Calculated properties

Crystal, Symmetry, Case, Method, Remark, Result
C40 TaSi₂, P6₄22, "(0001) facet, 10.9 Å thick film", PBEsol, -, DOS near EF (about ±0.2 eV) 0.714 states/eV per atom
ordered Mg₀.₇₅Zn₀.₂₅S, R-3m, "(11-20) facet, 5.5 Å thick film", PBEsol, -, mean nearest-neighbour distance 2.474 angstrom; film thickness (nucleus to nucleus) 3.721 angstrom; minimum nearest-neighbour distance 2.406 angstrom
gamma-GaSe, R3m, "Bi_Se (site 2 of 2), 1 out of 14", LDA, doubtful: it includes the strain energy of another functional's geometry, substitution energy E_sub 1.9 eV
Ga₃PAsSb, P3m1, "(11-20) facet, 4.1 Å thick film", PBE, doubtful: it includes the strain energy of another functional's geometry, γ_surf 0.4 J m-2